First-principles data

amorphous InGaZnO4 (cooled at 3 K/ps), O atom (of a hydroxyl; neighbours Zn at 1.97 Å (which has 4 O), In at 2.12 Å (6 O); H at 0.971 Å; 0.97 Å from the defect) at interstitial H (charge +1; as a hydroxyl; nearest metals Zn at 2.4 Å, In at 2.7 Å, Zn at 2.9 Å, Ga at 3.0 Å and Zn at 3.0 Å)
functional: LAK on r2SCAN geometries
remark: such values missed their lab check; a learned potential made the glass; includes a lasting rearrangement of the glass; the sign means little, as η is near 1
NQCC C_Q for ¹⁷O: -6.47 MHz
η (EFG): 1